With r2SCAN, we obtain for an In atom (bonded to 5 O; 3.95 Å from the defect) at an O vacancy holding two H (charge +2; as one H on metal and a hydroxyl; the missing O was bonded to 1 In, 1 Ga and 1 Zn; nearest metals In at 2.0 Å, Ga at 2.0 Å, Zn at 2.5 Å, Zn at 2.9 Å and Ga at 2.9 Å) in non-crystalline InGaZnO₄ formed by cooling at 3 kelvin per picosecond (remark: not checked against measurements; a learned potential made the glass; without the cell's charged background, about 0.2 eV higher per unit of positive charge; with the core hole its sign may differ) an initial-state In 1s core-level shift (CLS) from the mean In binding energy in the defect-free film of 0.01 eV and a change in the atom's initial-state In 1s binding energy on introducing the defect of -0.06 eV.